Calculated properties

crystal & space group & system & theory & result \\
\hline
YSc6Zr & P-6m2 & (10-11) surface, ending in 2 Sc over 2 Sc and ScZr and, on the other side, ending in YSc over ScZr & DFT (r2SCAN) & mean surface energy γ 1.34 J/m²; half the trace of the mean surface stress tensor (tensile positive) 1.2 N/m \\
DyPtSb & F-43m & (311) surface, ending in half a plane of Dy over Pt and, on the other side, ending in half a plane of Dy over Sb & DFT (r2SCAN) & mean surface energy γ 1.43 J/m²; offset of the empty surface band minimum below the bulk CBM 0.38 eV; half the trace of the mean surface stress tensor (tensile positive) 0.3 N/m \\
BiTe₂ (001) surface & C2/m, #12 & terminated by Te over Bi & r2SCAN+rVV10 & mean surface energy γ 0.22 J/m²; E_cleav 27.8 meV/Å^2; half the trace of the mean surface stress tensor (tensile positive) 0.2 N/m \\
CaPd3Ti4O12 & Im-3 & (110) surface, ending in 2 O over O & DFT (r2SCAN) & mean surface energy γ 1.06 J/m²; half the trace of the mean surface stress tensor (tensile positive) 2.3 N/m \\